Simulation summary

When Ag2CdSnSe4 (space group Ama2) is calculated with PET-OMat-S (machine-learned potential), the vt (polycrystal) is 1.315 km/s and the Debye temperature (elastic) is 143.5 K.
When CuAgAl2S3Te (space group Pm) is calculated with PET-OMat-S (machine-learned potential), the vt (polycrystal) is 2.085 km/s and the Debye temperature (elastic) is 246.0 K.